First-principles data

We ran r2SCAN-D4/SMD//B3LYP-D4 on Zr-O bond breaking by H$_2$O$_2$(aq), without O-O scission, in ZrO$_2$ modeled as a Zr(OH)$_3$-OZr(OH)$_3$ cluster (microsolvated by 3 extra waters, 1 mol/L etchant, metal binds the entering ligand first) (remark: this method missed its lab check; includes the metal's uptake of water; the metal may hold too few waters; forms with a further bridge, which can be much lower, were left out) and found that its Gibbs energy change ΔG for forming the prereaction complex from the separated reactants at 25 °C is -64.1 kJ/mol, its activation free energy from the separated reactants to the first transition state (Zr–O bond formation) at 25 °C is -53.2 kJ/mol, its Gibbs free energy at 25 °C of intermediate Int1 (after the metal binds a new ligand other than water, before bond cleavage) referenced to the infinitely separated reactants is -72.4 kJ/mol, its relative Gibbs energy of TS2 (hydrogen transfer, 25 °C, separated reactants as zero) is -77.0 kJ/mol, its ΔG(separated reactants → Int2) at 25 °C, with the bond still intact and a new ligand other than water on the metal is -106.1 kJ/mol and its Gibbs energy of the third transition state relative to the separated reactants (Zr-O forms, Zr-O breaks and H transfer, 25 °C) is -57.5 kJ/mol.
When the aqueous-phase oxidation of SiH$_2$(OH)-GeH$_3$ (a cluster representing SiGe) at the Si-Ge bond by the ClO⁻ ion (oxidation by a one-step mechanism, 1 mol dm⁻³ etchant, 3 explicit water molecules added) is calculated with DLPNO-CCSD(T)/CBS//B3LYP-D4 plus ωB97M-V/SMD solvation (remark: this method missed its lab check), the Gibbs energy change ΔG for forming the prereaction complex from the separated reactants at 25 °C is 19.3 kJ/mol, the Gibbs energy of the transition state relative to the separated reactants (Si-O forms, Ge-O forms, Si-Ge breaks and O-Cl breaks, 25 °C) is 38.1 kJ/mol and the relative free energy of the product complex (PC) at 25 °C, with the sum of the isolated reactants set to zero is -424.5 kJ/mol.
When HF attack on an In(OH)$_2$(H$_2$O)-PH$_2$ cluster representing InP with In–P bond rupture in aqueous medium (microsolvated by 2 extra waters, 1 mol/L etchant, metal binds the entering ligand first) is calculated with r2SCAN-D4/SMD//B3LYP-D4 (remark: this method missed its lab check; includes the metal's uptake of water; the metal may hold too few waters), the Gibbs energy change ΔG for forming the prereaction complex from the separated reactants at 25 °C is -23.8 kJ/mol, the Gibbs free energy of the first transition state (H transfer) relative to the separated reactants at 25 °C is 45.4 kJ/mol, the first-intermediate Gibbs energy relative to separated reactants, bond unbroken and no new group apart from water on the metal at 25 °C is 10.0 kJ/mol, the Gibbs energy of the second transition state relative to the separated reactants, In–F forms and In–O breaks, 25 °C is 33.3 kJ/mol, the ΔG(separated reactants → Int2) at 25 °C, with the bond still intact and a new ligand other than water on the metal is -2.0 kJ/mol and the Gibbs free energy change from the isolated reactants to transition state 3 (indium–phosphorus bond scission) at 25 °C is 7.0 kJ/mol.
We ran PBE0-D3(BJ)/SMD//B3LYP-D4 on the aqueous cleavage of the Si-O bond of Si(OH)3-OC(O)CH3 (a cluster model of deposited SiO2) by water (3 further explicit waters, in pure water, associative path) (remark: this method missed its lab check) and found that its Gibbs energy change ΔG for forming the prereaction complex from the separated reactants at 25 °C is 3.3 kJ/mol, its activation free energy from the separated reactants to the first transition state (Si–O bond formation) at 25 °C is 37.8 kJ/mol, its free energy of the adduct intermediate relative to the isolated reactants at 25 °C is 24.8 kJ/mol and its relative free energy of the product complex (PC) at 25 °C, with the sum of the isolated reactants set to zero is -14.8 kJ/mol.